Within r²SCAN+D3(BJ), a sheet of CdAt2 (R-3m) (4 layers) is found to have a cleavage energy Ecl of 0.22 J/m².

A sheet of zinc perrhenate (ZnRe2O8) (P-3m1) (number of layers: 2) was studied in SevenNet-l3i5+D3(BJ) (machine-learned potential), where its cleavage energy Ecl equals 0.41 J/m².

A sheet of Ta2Te2Se (C2/m) (number of layers: 2) was studied in rVV10, where its cleavage energy Ecl equals 0.49 J/m².

Within PET-OMat-S+D3(BJ) (machine-learned potential), a sheet of Ga2TeS (P63mc) (1L) is found to have a cleavage energy Ecl of 0.31 J/m².